mBEEF run on ScGaAl2N4 (space group Cmmm), (100) plane strained biaxially by +1% finished: elastic strain energy = 3.123 meV atom⁻¹, mean in-plane normal stress in the tension-positive convention = 5.597 GPa
PBEsol run on La2O2Te (space group I4/mmm), +0.75% uniaxial strain along [110] finished: elastic strain energy = 0.448 meV atom⁻¹, applied uniaxial stress (σ > 0 for tension) = 0.963 GPa
rigid-ion Morse (force field) run on tialite (Al2TiO5), +2% uniaxial deformation along [001] (remark: doubtful: it relaxed to a cell whose proportions differ from the given one's by over 8%) finished: elastic strain energy = 2.012 meV atom⁻¹, applied uniaxial stress (σ > 0 for tension) = 3.062 GPa
SevenNet-l3i5 (machine-learned potential) run on VCrIr3Mn3 (space group P-6m2), -1% uniaxial deformation along [11-20] finished: elastic strain energy = 0.524 meV atom⁻¹, applied uniaxial stress (σ > 0 for tension) = -1.371 GPa
LDA run on In4AlAs4Sb (space group R3m), +0.75% shear strain between [1-100] and [11-20] finished: elastic strain energy = 0.145 meV atom⁻¹, tangential stress = 0.231 GPa
SevenNet-0 (machine-learned potential) run on BiNbO4 (space group Cmc21), +1.5% uniaxial deformation along [010] finished: elastic strain energy = 0.675 meV atom⁻¹, applied uniaxial stress (σ > 0 for tension) = 0.954 GPa
PBEsol run on Ga2AlPAs2 (space group I-4m2), -0.8% biaxial strain in the (001) plane finished: elastic strain energy = 1.154 meV atom⁻¹, mean in-plane normal stress in the tension-positive convention = -0.986 GPa
r²SCAN+D3(BJ)-ATM+SOC run on BaPdO3 (space group P63mc), -2.4% uniaxial deformation along [11-20] finished: elastic strain energy = 3.229 meV atom⁻¹, applied uniaxial stress (σ > 0 for tension) = -2.960 GPa
MACE-MPA-0 (machine-learned potential) run on fluorite-type NiSi2, (001) plane strained biaxially by +1% finished: elastic strain energy = 1.537 meV atom⁻¹, mean in-plane normal stress in the tension-positive convention = 1.811 GPa
MACE-MPA-0 (machine-learned potential) run on MgB2GeO6 (space group R-3), (11-20) plane strained biaxially by +3% finished: elastic strain energy = 15.55 meV atom⁻¹, mean in-plane normal stress in the tension-positive convention = 8.483 GPa
rigid-ion Morse (force field) run on SrZnO2 (space group R-3m), (0001) plane strained biaxially by -2.4% (remark: doubtful: it relaxed to a cell whose proportions differ from the given one's by over 8%) finished: elastic strain energy = 4.827 meV atom⁻¹, mean in-plane normal stress in the tension-positive convention = -1.706 GPa
PET-MAD-S 1.6 (machine-learned potential) run on Cu2Al2S3Te (space group C2), +2.25% biaxial strain in (100), no Poisson relaxation finished: elastic strain energy = 9.402 meV atom⁻¹, mean in-plane normal stress in the tension-positive convention = 3.108 GPa
PBEsol run on AgCuF6 (space group R-3), +2.4% biaxial strain in the (11-20) plane, other dimensions held (remark: doubtful: two programs disagree under PBEsol) finished: elastic strain energy = 4.081 meV atom⁻¹
PET-MAD-S 1.6 (machine-learned potential) run on MgZnO2 (space group R-3m), under +5.4% shear between [0001] and [11-20] finished: elastic strain energy = 6.560 meV atom⁻¹, tangential stress = 4.054 GPa
AM05 run on ZnAl4As4S (space group R3m), (0001) plane strained biaxially by +1.6% finished: elastic strain energy = 5.196 meV atom⁻¹, mean in-plane normal stress in the tension-positive convention = 2.318 GPa
vdW-DF-cx run on HfSnS4 (space group P-3m1), (0001) plane strained biaxially by +1.5% finished: elastic strain energy = 4.812 meV atom⁻¹, mean in-plane normal stress in the tension-positive convention = 2.268 GPa